First-principles data

We ran r2SCAN+SOC on trigonal Ag5Cu4(10-10) in P-3m1 (9.6 Å slab) and found that its density of states within about 0.2 eV of the Fermi energy is 0.267 states/eV per atom.

We ran HISS on the (100) surface of BaTeSe in Imm2 (8.7 Å film) and found that its density of states within about 0.2 eV of the Fermi energy is 0.192 states/eV per atom.

When a (100) film of Y2RhSi2 (about 13 Å thick (on the ordered crystal's own axes), with La for the outermost Y) is calculated with r2SCAN, the density of states within about 0.2 eV of the Fermi energy is 0.601 states/eV per atom.

When orthorhombic GaPd2Sr2(100) in Fdd2 (5.1 Å slab) is calculated with PBEsol, the density of states within about 0.2 eV of the Fermi energy is 0.594 states/eV per atom.

When trigonal Ag2IrY3(10-10) in P-3m1 (17.1 Å slab) is calculated with PBEsol, the density of states within about 0.2 eV of the Fermi energy is 0.724 states/eV per atom.

When orthorhombic Cr3V(001) in Cmcm (4.0 Å slab) is calculated with r2SCAN+rVV10, the density of states within about 0.2 eV of the Fermi energy is 1.298 states/eV per atom.

When a two-dimensional crystal of monoclinic S6TaW2 in Cm (1L) is calculated with r2SCAN+D3(BJ), the density of states within about 0.2 eV of the Fermi energy is 0.285 states/eV per atom.

We ran r2SCAN on rhombohedral ordered Mg0.5Zn0.5HfPt2(10-10) in R-3m (6.5 Å slab) and found that its density of states within about 0.2 eV of the Fermi energy is 0.450 states/eV per atom.

When cubic AuCuSi(110) in F-43m (4.0 Å slab) is calculated with LDA (remark: doubtful), the density of states within about 0.2 eV of the Fermi energy is 0.434 states/eV per atom.

When trigonal AgIn5Ni2Pd2(11-20) in P3m1 (6.6 Å slab) is calculated with r2SCAN+rVV10 (remark: doubtful), the density of states within about 0.2 eV of the Fermi energy is 0.545 states/eV per atom.

When trigonal Co2Mo3RuSi3 in P3m1 is calculated with PBEsol, the density of states within about 0.2 eV of the Fermi energy is 0.664 states/eV per atom.

When tetragonal CoNi4(100) in I4/m (8.2 Å slab) is calculated with HISS (remark: doubtful: the cells may be in different spin or electronic states, so their differences needn't come from the stated change), the density of states within about 0.2 eV of the Fermi energy is 0.221 states/eV per atom, the spin polarization P close to the Fermi level is 3.62 % and the largest single-site spin moment (m_max) is 2.486 μ_B.

We ran HSE06 on the (110) surface of Zr5AgIn4 in P4/mmm (8.8 Å film) and found that its density of states within about 0.2 eV of the Fermi energy is 0.875 states/eV per atom.

We ran PBEsol on a (110) film of Ir4Zn5 (about 11 Å thick ({100} on the underlying cubic axes), with Cd for the outermost Zn) and found that its density of states within about 0.2 eV of the Fermi energy is 0.916 states/eV per atom.

When hexagonal Cu2In3Mg3Rh(10-10) in P-62m (6.6 Å slab) is calculated with HISS, the density of states within about 0.2 eV of the Fermi energy is 0.332 states/eV per atom.

We ran PBEsol on a (100) film of CuFeSb (about 8 Å thick, with Mn for the outermost Cu) and found that its density of states within about 0.2 eV of the Fermi energy is 0.592 states/eV per atom, its spin polarization P close to the Fermi level is -17.13 % and its largest single-site spin moment (m_max) is 3.658 μ_B.

When tetragonal CoFe2Pd3(110) in P4/mmm (3.7 Å slab) is calculated with r2SCAN, the density of states within about 0.2 eV of the Fermi energy is 0.901 states/eV per atom, the spin polarization P close to the Fermi level is -70.69 % and the largest single-site spin moment (m_max) is 3.412 μ_B.

We ran PBEsol on monoclinic Ca3Co4Ga2(110) in C2/m (7.6 Å slab) and found that its density of states within about 0.2 eV of the Fermi energy is 0.890 states/eV per atom, its spin polarization P close to the Fermi level is -28.71 % and its largest single-site spin moment (m_max) is 1.065 μ_B.

When orthorhombic Au2Cu(010) in Pnma (6.0 Å slab) is calculated with r2SCAN (remark: doubtful), the density of states within about 0.2 eV of the Fermi energy is 0.303 states/eV per atom.

We ran PBEsol on cubic Br6Rb2W(111) in Fm-3m (17.9 Å slab) and found that its density of states within about 0.2 eV of the Fermi energy is 1.146 states/eV per atom.

When beta-BMo(100) in Cmcm (4.7 Å slab) is calculated with PBEsol, the density of states within about 0.2 eV of the Fermi energy is 0.709 states/eV per atom.

When tetragonal ordered Hf0.2Ti0.8C in I4/mmm is calculated with OFR2, the density of states within about 0.2 eV of the Fermi energy is 0.143 states/eV per atom.

We ran LDA on a film, in (100) orientation, of PdSb2Zr (ca. 8 Å thick, in the ordered crystal's own setting, outermost Sb sites occupied by Bi) (remark: doubtful) and found that its density of states within about 0.2 eV of the Fermi energy is 0.672 states/eV per atom.

We ran PBEsol on hexagonal AsCa(10-10) in P-62m (18.0 Å slab) and found that its density of states within about 0.2 eV of the Fermi energy is 0.184 states/eV per atom.

When orthorhombic Ir5MgSc6(001) in Immm (6.9 Å slab) is calculated with PBEsol, the density of states within about 0.2 eV of the Fermi energy is 0.779 states/eV per atom.

When tetragonal Ni3W(100) in I4/mmm (7.1 Å slab) is calculated with optB86b-vdW, the density of states within about 0.2 eV of the Fermi energy is 0.721 states/eV per atom.

When cubic AlCoMnPt in F-43m is calculated with PBEsol, the density of states within about 0.2 eV of the Fermi energy is 0.235 states/eV per atom, the ⟨vF⟩ is 6.914 10⁵ m/s, the spin polarization P close to the Fermi level is 83.16 %, the GH is 84.13 GPa, the Young's modulus E in the Hill approximation is 221.8 GPa and the C11 is 264.4 GPa.

We ran r2SCAN on a film, in (001) orientation, of Ni4O5Zn (≈7-Å-thick layer, film plane {110} in the underlying cubic frame) (remark: not the ground state) and found that its density of states within about 0.2 eV of the Fermi energy is 0.362 states/eV per atom, its spin polarization P close to the Fermi level is -31.78 % and its largest single-site spin moment (m_max) is 1.557 μ_B.

When hexagonal Au2Nb(10-10) in P6/mmm (8.0 Å slab) is calculated with PBEsol, the density of states within about 0.2 eV of the Fermi energy is 0.920 states/eV per atom.

When tetragonal In2Ir3V(110) in P4/mmm (8.2 Å slab) is calculated with LDA, the density of states within about 0.2 eV of the Fermi energy is 0.747 states/eV per atom.

We ran PBEsol on the (110) surface of Pt5Au in P4/mmm (3.9 Å film) (remark: doubtful) and found that its density of states within about 0.2 eV of the Fermi energy is 1.586 states/eV per atom.

We ran MGGAC on tetragonal Ir2Zr(001) in I4_1/amd (6.2 Å slab) and found that its density of states within about 0.2 eV of the Fermi energy is 0.973 states/eV per atom.